First-principles data

Sr2MgIr4Ge3 (space group P-4m2), Zn(Mg) center, 1/4 substitution by r²SCAN → density of states within about 0.4 eV of the Fermi level 0.357 states/eV per atom
WAl5 (space group P6322), Ta(W) center, 1/6 substitution by r²SCAN → density of states within about 0.4 eV of the Fermi level 0.172 states/eV per atom
Ba3SrAu4 (space group Im-3m), V(Ba)⁰ center, 32-atom supercell by HSE → density of states within about 0.4 eV of the Fermi level 0.629 states/eV per atom
Ta2PtNiCu2Al2 (space group P-4m2) by r²SCAN → density of states within about 0.4 eV of the Fermi level 0.413 states/eV per atom
Zr2GaC (space group R3m), Ge substituting for Ga, 1 in 7 by r²SCAN → density of states within about 0.4 eV of the Fermi level 0.358 states/eV per atom
A-site-ordered perovskite LuFe4Cu3O12, Pt(Cu) center, 1/6 substitution by GGA-PBEsol → density of states within about 0.4 eV of the Fermi level 0.655 states/eV per atom, spin polarisation near the Fermi level -33.90 %, net spin moment of the cell 11.77 μB, largest spin moment on one atom 1.296 μB
NiAlGe (space group F-43m), Co substituting for Ni, 1 in 8 by HSE12s → density of states within about 0.4 eV of the Fermi level 0.283 states/eV per atom
Nb2AuC (space group Cmcm) by GGA-PBEsol → density of states within about 0.4 eV of the Fermi level 0.530 states/eV per atom
Sr4Al2Ge2BiAs (space group Pm) by DFT-LDA → density of states within about 0.4 eV of the Fermi level 0.243 states/eV per atom
YPt6B2 (space group P6/mmm), V(Y)⁰ center, 54-atom supercell by HSE12s → density of states within about 0.4 eV of the Fermi level 0.245 states/eV per atom
Ca8Pd5AuZn2 (space group Fmm2) by r²SCAN → density of states within about 0.4 eV of the Fermi level 0.418 states/eV per atom, energy of mixing from Ca4Au3Zn and Ca4Pd3Zn in the Pmm2 structure -11.18 meV/atom
Y3Ir7Ni2 (space group C2/m), V(Ir)⁰ center (7-fold site), 36-atom supercell by HISS → density of states within about 0.4 eV of the Fermi level 0.526 states/eV per atom
Nb2CuAl3 (space group P63/mmc), Pd(Cu) center, doped with 25% palladium by GGA-PBEsol → density of states within about 0.4 eV of the Fermi level 0.385 states/eV per atom
W2Mo (space group Cmmm), V(Mo)⁰ center, 24-atom supercell by r²SCAN → density of states within about 0.4 eV of the Fermi level 0.514 states/eV per atom
Mg4PdAg2 (space group R-3m), neutral Mg-on-Pd antisite, 28-atom cell by rev-vdW-DF2 → density of states within about 0.4 eV of the Fermi level 0.328 states/eV per atom
Ta2RuAl3 (space group P63/mmc), Ta(Ru)⁰ center, 36-atom supercell by DFT-LDA → density of states within about 0.4 eV of the Fermi level 0.659 states/eV per atom
PdGaF6 (space group P-1), V(F)⁰ center (site 3 of 3), 32-atom supercell by r²SCAN+D3(BJ) → density of states within about 0.4 eV of the Fermi level 0.332 states/eV per atom
SrCu3O4 (space group Pm-3n) by vdW-DF-cx → density of states within about 0.4 eV of the Fermi level 0.424 states/eV per atom
NbWS4 (space group P1), W(Nb)⁰ center, 36-atom supercell by r²SCAN+D3(BJ) → density of states within about 0.4 eV of the Fermi level 0.357 states/eV per atom
Pd4Cu3In2 (space group C2/m) by r²SCAN → density of states within about 0.4 eV of the Fermi level 0.347 states/eV per atom
MgFe2 (space group Fd-3m) by HISS → density of states within about 0.4 eV of the Fermi level 0.385 states/eV per atom, spin polarisation near the Fermi level -35.47 %, largest spin moment on one atom 2.859 μB
HfZrPtTe6 (space group P3m1), V(Te)⁰ center (site 4 of 6), 36-atom supercell by r²SCAN → density of states within about 0.4 eV of the Fermi level 0.301 states/eV per atom
Sc3Se (space group P1) by GGA-PBEsol (remark: doubtful: it relaxed to a cell whose proportions differ from the given one's by over 8%) → density of states within about 0.4 eV of the Fermi level 1.191 states/eV per atom
tau-MnAl (space group P4/mmm) by MS-PBEl → density of states within about 0.4 eV of the Fermi level 0.524 states/eV per atom, spin polarisation near the Fermi level -41.67 %, largest spin moment on one atom 2.638 μB; vs experiment: MnAl (τ, P4/mmm): ordered moment = 1.94 μB (for Mn)